First-principles data

cristobalite-type BAsO4 (No. 82) was studied in PET-OMAD-S (machine-learned potential) (remark: without LO-TO splitting), where its top zone-centre optical mode equals 917 1/cm.

Within PET-OMAD-S (machine-learned potential), Ga2AlAs3 (P3m1) is found to have a bulk elastic modulus of 65 GPa.

Within r²SCAN, AuAg2In (P-6m2) is found to have a formation energy from the elements of 0.01 eV per atom.

Within PBEsol, TaWMoRh (F-43m) is found to have a bulk elastic modulus of 274 GPa.

B3 BeS was studied in PBEsol (remark: without LO-TO splitting), where its top zone-centre optical mode equals 575 1/cm.

alpha-LiAlO2 (R-3m) (+0.8% biaxial strain in the (11-20) plane) was studied in PBEsol, where its VRH shear modulus G equals 101.4 GPa, its E_VRH equals 245.0 GPa, its E(ε) − E(0) equals 1.071 meV/atom, its average in-plane stress (tensile positive) equals 2.734 GPa and its Hill-averaged Poisson ratio equals 0.208.

Within LDA, Al3SbAs2 (No. 119) is found to have a C13 of 51.05 GPa, a C33 of 99.42 GPa, a C44 of 47.27 GPa, a Hill-averaged Poisson ratio of 0.269, a Vickers hardness predicted by an empirical model of 5.580 GPa and a polycrystalline longitudinal sound velocity of 5.386 km s⁻¹.

Na3ScIn2S6 (No. 12) was studied in LDA (remark: doubtful: it includes the strain energy of another functional's geometry), where its E_mix (ref. NaInS2 and NaScS2, both R-3m) equals 24.52 meV/atom.